First-principles data

| compound | case | theory | result |
|---|---|---|---|
| Pca2₁ ZrO2 with 3.12% Be on cation sites, compensated by vacancies on 1.56% of O sites | εxx = εyy = -2% referred to the polar phase's (001) plane, this phase's own lowest-energy orientation, one SQS realization, Zr31BeO63 | r2SCAN+rVV10 | mean net Bader charge of Be 1.75 e; mean net Bader charge of Zr 2.69 e; mean net Bader charge of O -1.35 e |
| cubic zinc-blende BeO with 41.7% of the cations substituted by Mg | unstressed, disorder represented by a single Be28Mg20O48 quasirandom cell | r2SCAN+rVV10 | mean net Bader charge of Be 1.76 e; mean net Bader charge of Mg 1.72 e; mean net Bader charge of O -1.74 e |
| orthorhombic antipolar Hf0.5Zr0.5O2 (space group No. 61, Pbca) containing beryllium on 3.12% of its cation sites and charge-balancing oxygen vacancies on 1.56% of its O sites | εxx = εyy = -2% referred to the polar phase's (001) plane, this phase's own lowest-energy orientation, one SQS realization, Zr16Hf15BeO63 | r2SCAN+rVV10 | mean net Bader charge of Be 1.76 e; mean net Bader charge of Hf 2.73 e; mean net Bader charge of Zr 2.69 e; mean net Bader charge of O -1.36 e |